InAlGa2P2Bi2 (space group Amm2); HSE06; volume 27.1 Å³ per atom
orthorhombic AlLi2 (space group Cmmm); SG4; volume 16.0 Å³ per atom
rhombohedral Pb3CdSeTe3 (space group R3m); r2SCAN+rVV10; computed smallest direct gap 0.956 eV
NbW6 (space group R-3m); MACE-MPA-0 (machine-learned potential); elastic constant C44 156.2 GPa; Poisson's ratio (Hill average) 0.325; longitudinal speed of sound in a polycrystal 5.561 km/s; transverse speed of sound in a polycrystal 2.833 km/s; elastic Debye temperature 372.8 K
tetragonal BiZnTi (space group I4/mmm); OFR2 (remark: doubtful: it includes the strain energy of another functional's geometry); energy of formation -0.20 eV per atom
KTlS (space group P3m1); LDA (remark: without LO-TO splitting); top optical phonon 228 cm⁻¹
orthorhombic AlCuNi (space group Cmcm); HSE06; lowest optical phonon at the zone centre (negative if imaginary) 77.78 cm⁻¹
cubic TiRu2Ta (space group Fm-3m); PET-OMAD-S (machine-learned potential); energy of formation -0.54 eV per atom